According to detailed balance with unit sticking on rev-vdW-DF2, cyclo[CH₂CH₂CH₂CHCH]/CoSi₂(111) adsorption system (Si-terminated surface) (remark: this method missed its lab check on binding energies) has a log10(k_d/s⁻¹) for desorption at 200 °C of 10.5, a log10(k_d/s⁻¹) for desorption at 300 °C of 11.8 and a log10(k_d/s⁻¹) for desorption at 400 °C of 12.6.
At the HSE06 on r2SCAN geometries level, an O atom (bonded to 4 Zn; 3.03 Å from the defect) at an O vacancy (charge +2; the missing O was bonded to 2 In and 2 Zn; nearest metals Zn at 2.1 Å, In at 2.3 Å, In at 2.5 Å, Zn at 3.0 Å and Zn at 3.1 Å) in amorphous In-Zn-O with In:Zn = 1:1 (remark: such values missed their lab check; a learned potential made the glass) shows a C_Q (e²qQ/h) of ¹⁷O of 3.28 MHz.
At the RPBE//rev-vdW-DF2 level, CH₂ adsorbed on the Ir(111) surface precovered with 5.8 × 10^14 I atoms/cm² (in-plane cell area 1.03 nm²) (remark: the same calculation in rev-vdW-DF2 missed its lab check on clean surfaces; an adsorbed state may be short-lived) shows a formation energy (reference species: CH₄(g), H₂(g)) of 1.66 eV and a change in adsorbate binding energy from the clean surface (positive = weakened, negative = strengthened) of 0.54 eV.
At the HISS level, interstitial H near the HfO₂/Si(001) interface (3.7 Å into the Si from interface 1, the upper (001) face of Si against HfO2, bonded to 2 Si at charge +1, bonded to 1 Si at charge -1, Fermi level at the VBM of Si, against H2 molecules) (remark: one site in one model; its depth differs with its charge; not checked against measurements) shows a formation energy of the -1 charge state of 2.77 eV.
At the PBEsol + non-self-consistent spin-orbit coupling on rescaled r2SCAN geometries level, a free-standing 3 nm thick (100) film of Mo in Im-3m (19 atomic layers, 300 K, current along [011]) (remark: not checked against measurements) shows a Sharvin conductance per unit width with E_F shifted by -0.2 eV of 32.7 G₀/nm, a Sharvin conductance per unit width with E_F shifted by -0.1 eV of 29.1 G₀/nm, a Sharvin conductance per unit width with E_F shifted by +0.1 eV of 32.0 G₀/nm and a Sharvin conductance per unit width with E_F shifted by +0.2 eV of 35.6 G₀/nm.
At the r2SCAN level, a Zn atom (bonded to 4 O; 3.25 Å from the defect) at interstitial H (charge -1; as a hydroxyl; nearest metals Zn at 2.5 Å, Zn at 2.7 Å, Zn at 2.8 Å, Ga at 2.9 Å and Ga at 3.0 Å) in amorphous Ga-Zn-O with Ga:Zn = 1:2 (remark: not checked against measurements; a learned potential made the glass; it may ionize in a larger cell; metals trap two of the electrons, and in HSE06 such forms are almost never as stable as charge +1; without the cell's charged background, about 0.2 eV higher per unit of positive charge; with the core hole its sign may differ) shows an initial-state chemical shift of the Zn 1s binding energy from its mean in the defect-free film of -0.26 eV and a ΔE_B(Zn 1s, initial state) with respect to the same site in the defect-free cell of -0.07 eV.
According to LAK on r2SCAN geometries, an O atom (bonded to 1 In and 2 Ga; 3.97 Å from the defect) at an O vacancy holding one H (charge +1; as H on metal; the missing O was bonded to 3 Ga; nearest metals Ga at 2.0 Å, Ga at 2.2 Å, Ga at 2.7 Å, Ga at 3.0 Å and Ga at 3.3 Å) in amorphous In-Ga oxide (In:Ga = 1:5) (remark: such values missed their lab check; a learned potential made the glass; includes a lasting rearrangement of the glass) has a C_Q (e²qQ/h) of ¹⁷O of 5.40 MHz.
At the harmonic transition-state theory on RPBE//rev-vdW-DF2 level, the reaction Ru(cod)(CO)3* → Ru(CO)3* + cod* on Ru(0001) (cod: 1,5-cyclooctadiene) shows a log₁₀(k_−1/s⁻¹), reverse step, per site with θ = 1 for each reacting adsorbate, T = 300 °C of -6.0 and a log10 of the reaction probability per incident gas molecule at 300 °C of -12.8.